Simulation summary

Y5CuGa4 (P4/mmm), (101) surface, 10.2 Å film
functional: r²SCAN
surface formation energy: 1.40 J m-2

Sc2PdAu (P4/mmm)
functional: MS-PBEl
remark: doubtful: it includes the strain energy of another functional's geometry
heat of formation: -0.94 eV atom⁻¹

pyrite-type FeTe2, (001) facet, slab thickness = 6.2 Å
functional: HSE
remark: doubtful: this k-mesh is coarse for a metal
VBM depth below vacuum: 5.71 eV

In3Al2As4Sb (#5), magnesium substituting for aluminum (Mg_{Al}) (next to 4 As), 1 out of 6
functional: HSE
theoretical largest eigenvalue gap in the neighborhood of the Fermi level: 0.782 eV
theoretical highest occupied to lowest unoccupied eigenvalue gap: 0.000 eV

Ti2TaGe (P4/mmm), (110) surface, 11.7 Å film
functional: DFT-LDA
work function φ: 4.73 eV

Sr2Pt3GaSi4 (#115), neutral gallium on the silicon site (Ga_{Si}) (site 3 of 3), 30-atom simulation cell
functional: GGA-PBEsol
N(E) within ~0.4 eV of EF: 0.371 states/eV per atom

CaZnSi (#194), (11-20) facet, slab thickness = 6.3 Å
functional: r²SCAN+rVV10
work function φ: 4.13 eV

Rb6TeSe5 (#157)
functional: HSE
theoretical density: 3.461 g/cm3
mean nearest-neighbor separation: 2.992 angstrom
a-axis lattice constant: 9.493 angstrom
c-axis lattice parameter: 6.365 angstrom
nearest-neighbor distance averaged over Se atoms: 2.441 angstrom
nearest-neighbor distance averaged over Te atoms: 2.576 angstrom

Ta4Cr3 (#65), tungsten substituting for tantalum (W_{Ta}) (15-fold site), 1 out of 16
functional: r²SCAN+SOC
N(E) within ~0.4 eV of EF: 0.790 states/eV per atom

VWAs8 (#5)
functional: HSE
remark: doubtful: it includes the strain energy of another functional's geometry
heat of formation: -0.08 eV atom⁻¹

PtS (#131), silicon substituting for sulfur (Si_{S}), 1 out of 16
functional: DD-RSH-CAM
theoretical largest eigenvalue gap in the neighborhood of the Fermi level: 0.619 eV
theoretical highest occupied to lowest unoccupied eigenvalue gap: 0.514 eV
total spin magnetic moment of the cell: 1.99 μB
maximum local spin moment: 0.182 μB
expt.: undoped PtS (P42/mmc): optical gap 0.8 eV (300 K, direct)

Ti2PtSi2 (#127)
functional: r²SCAN+SOC
N(E) within ~0.4 eV of EF: 0.566 states/eV per atom

MgAg5Zn2 (#140), neutral zinc on the magnesium site (Zn_{Mg}), 32-atom simulation cell
functional: r²SCAN-L
N(E) within ~0.4 eV of EF: 0.270 states/eV per atom

GaAl7N4P4 (#8), neutral vacant phosphorus site (Va_{P}) (site 4 of 4), pure-element reservoirs, 48-atom supercell
functional: TM
remark: doubtful: it includes the strain energy of another functional's geometry
E_form: 1.66 eV

YRh3B2 (P6/mmm), N substituting for B, 1 in 12
functional: HSE
N(E) within ~0.4 eV of EF: 0.287 states/eV per atom

CaPtAs (#187), neutral vacant arsenic site (Va_{As}), 24-atom simulation cell
functional: r²SCAN
avg. 1NN radial relaxation around the defect (+ outward, − inward): 0.137 angstrom
largest displacement of a host atom: 0.137 angstrom